Simulation summary

formula; symmetry; theory; elastic stiffness constant C11 [GPa]; elastic stiffness constant C12 [GPa]; elastic stiffness constant C44 [GPa]
Ni8RhS8; Fm-3m; r2SCAN; 200; 87.3; 48.7